Computed values

Q: What does PBEsol give for polar orthorhombic HfO2 (space group 29) with cation-site Ba at 6.25% and compensating O vacancies on 3.12% of the O sublattice ((001) film at -2% biaxial strain, one quasi-random Hf30Ba2O62 cell, lowest unconstrained path found for polarization reversal in 32 formula units) (remark: not checked against measurements; the path passes a structure below both polar states)?
A: The activation barrier for ferroelectric switching is 13.2 meV per formula unit.

Task: estimate the PBEsol on HSE06 geometries result for Cu at a substitutional site in Ge-I (at the measured lattice, charge 0, spin 1/2, about Cs symmetry, nucleus: Ge with 4 Ge at 2.45 to 2.46 Å, 6.17 Å from the atom with the most spin, mean of 2 alike) (remark: probably depends on the cell's size; sensitive to the k-mesh; rough, as it's sensitive to the k-mesh; the isotropic part lacks core polarization).
Answer: ⁷³Ge Fermi contact hyperfine interaction -3.40 MHz and b(⁷³Ge) (hyperfine tensor with A∥ = a + 2b) -1.63 MHz